Simulation summary

[RPBE//rev-vdW-DF2] CH2NH* → CHNH* + H* on the Si-terminated tetragonal MoSi2(112) surface: intrinsic activation energy of the surface step, from the adsorbed reactant = 1.10 eV, apparent activation energy relative to the gas-phase reactant = -0.02 eV
[HSE06-D3(BJ)//r2SCAN+rVV10 with a ωB97M-V cluster correction] Si(110) with a monolayer of H (one on each outermost Si atom), etch step (*Si)(*SiH)2SiCl + HCl(g) → (*SiH)2SiCl2 + *SiH (HCl breaking the Si-Si back bond), 1.25 nm² slab model (remark: r2SCAN+rVV10 missed its lab check on barriers): E(TS) − E(adsorbed reactants) = 2.40 eV, saddle-point energy relative to the separated-reactant asymptote = 2.23 eV, backward barrier = 2.73 eV
[transition-state theory on r2SCAN+rVV10] bare Ru(0001) slab, tricarbonyl(2,3-dimethylbutadiene)ruthenium adsorbed on a full inhibitor layer of acetic acid (bound by AcOH → C2H3O2* + ½ H2; 7.6 per nm²), less one molecule per cell,, 1.57 nm² slab cell, gas phase at 10 Pa (remark: not checked against measurements; with estimated vibrations): log10 of the equilibrium fractional coverage by the intact molecule at 250 °C, ignoring reactions = -10.2
[r2SCAN+rVV10] hydrogen-passivated Si0.5Ge0.5(100)-2×1 surface (one H on each dimer atom), O atom (in OH; bonded to H, and to Si of the surface; one of 2 alike) of reacted H2O2 (split into 2 × OH (on Si)), at a coverage of 0.82/nm² (remark: one random arrangement of the alloy; other products may be lower): length of the O–H bond = 0.97 angstrom, O(adsorbate)-Si(surface) bond distance = 1.64 angstrom, vertical distance above the highest heavy atom of the adsorbate-free surface = 1.4 angstrom
[RPBE ΔSCF on r2SCAN+rVV10 geometries] Cu(111) (clean surface), Si atom (bonded to 3 H and N) of intact adsorbed trisilylamine, at a coverage of 1.14/nm² (remark: its lab check passed, but had no case like this): Si 2p3/2 XPS peak position on a Fermi-referenced binding-energy scale calibrated with one measured line = 101.09 eV
[GGA-PBEsol] hydroxyl-terminated monoclinic HfO2(-111) with 2.3 terminal and 2.3 bridged OH per nm², band of the bend of OH bonded to two Hf (the 3rd highest in wavenumber of 3 such; one mode per cell) at the reacting site after the step OH* + EtSH → SEt* + H2O, A_cell = 1.3 nm² (remark: not checked against measurements; the product may have lower forms; rough, from few k-points): IR intensity per cell summed over both in-plane directions = 150 km/mol
[GGA-PBEsol] anatase TiO2 with 1 Ba for Ti and 2 F for O in 8 formula units, lowest arrangement found, stress-free, space group P-42m, the ideal anatase cell's axes a ≤ b (remark: the same calculation in r2SCAN+rVV10 missed its lab check): frequency of the soft mode polarized along a = 67 cm^-1, wavenumber of the soft transverse optical phonon polarised along b = 67 cm^-1, soft-mode frequency ω_s in the c direction = 244 cm^-1, proportion of the ionic dielectric response along a arising from the soft phonon = 0.14, b-axis soft-mode contribution normalized to the b-axis ionic dielectric constant = 0.14, relative weight of the soft mode in the phonon part of the permittivity (E ∥ c) = 0.19
[GGA-PBEsol] hydroxylated m-ZrO2(-111) surface at a bridging OH coverage of 4.5 nm⁻², band of the bend of OH bonded to Hf and Zr (the 2nd highest in wavenumber of 3 such; one mode per cell) at the reacting site after the step O-H* + HfCl4 → O-HfCl3* + HCl, A_cell = 1.3 nm² (remark: not checked against measurements; the product may have lower forms; less sure, as it couples to atoms that were held): I_IR per cell (E ⊥ surface) = 0.0 km/mol
[HSE06] an adatom of Pt on free-standing monolayer h-BN (remark: not checked against measurements): binding energy of the free neutral atom to the sheet (positive if bound) = 1.15 eV
[rev-vdW-DF2] Al(CH3CH(CH2)CH3)F2 adsorbed on Al-terminated RuAl(100) (remark: this method missed its lab check): adsorption energy, with more negative values meaning stronger binding = -2.58 eV, formation energy relative to Al(s), CH4(g), HF(g) and H2(g) = -2.71 eV
[vdW-DF2] HBr adsorbed on bare Ni(111), coverage 1.20 per nm², intact (remark: the same calculation in r2SCAN+rVV10 missed its lab check; at best metastable, as a reacted form is lower in r2SCAN+rVV10): E_ad (negative values indicate attraction to the surface) = -0.23 eV
[ωB97X-D3(BJ)] gaseous InMe2(NH2), name: amidodimethylindium: zero-point vibrational energy (ZPVE) = 2.612 eV
[r2SCAN+rVV10] amorphous SiO2 with 4.1 F per nm², etch step (*O)2SiF2 + H2O(g) → (*O)SiF2(OH) + *OH (H2O breaking the Si-O back bond), at the Si that starts bonded to F at 1.56, F at 1.58, O at 1.60 and O at 1.61 Å, whose 1.61 Å bond breaks, 1.45 nm² cell (remark: one edge is a state of the slab's back; one patch of a glass that a learned potential made; one site of one small amorphous model; the surface is metastable, as it has a lower form): highest occupied level of the slab relative to the vacuum level before reaction = -8.84 eV, vacuum-referenced lowest unoccupied eigenvalue of the slab prior to the step = -2.35 eV
[r²SCAN] InAl7N8 (Cm), C on In's site, an ordered alloy: carbon Bader net charge at a total defect charge of +1 = 0.99 e, carbon Bader net charge at a total defect charge of 0 = 0.83 e, carbon Bader net charge at a total defect charge of -1 = 0.16 e
[rev-vdW-DF2] H2 adsorbed on Al/Sc-terminated Al3Sc(111) (remark: this method missed its lab check on binding energies): harmonic free energy of adsorption at 10 Pa and 200 °C = 0.66 eV, harmonic free energy of adsorption at 10 Pa and 300 °C = 0.84 eV, harmonic free energy of adsorption at 10 Pa and 400 °C = 1.02 eV
[r2SCAN ΔSCF on r2SCAN+rVV10 geometries] a-InGaZnO4 functionalized with OH at 6.9 groups/nm², Si atom (bonded to 3 H and N, and to O of the surface) of intact adsorbed SiH3(NMe2), at a coverage of 0.86/nm² (remark: its lab check passed, but had no case like this; one small patch, and a learned potential made the glass; the surface is metastable, as it has a lower form; partly dissociated, with a bond stretched by over 18%): Si 2p3/2 core ionization energy (relative to the vacuum level of the surface with no adsorbate, calibrated using one experimental peak) = 105.82 eV